Calculated properties

We ran HSE06 on WTe3O12 (P-1, no. 2) and found that its ρ_calc is 6.63 g/cc and its formation energy with respect to competing phases is 16 meV per atom.

We ran r²SCAN+U on the (100) surface of ZrV2O7 (Pa-3) and found that its ΔE_H* (anion site) is -0.34 eV.